Simulation summary

H at the asymmetric 31° grain boundary (-5 -3 4)/(-3 2 1) in θ-CuAl2, putative ground state, 3.63 solutes/nm² | RPBE (remark: not checked against measurements) | avg. per-solute segregation energy (ref. ground-state site in bulk CuAl2, negative = attractive): -0.12 eV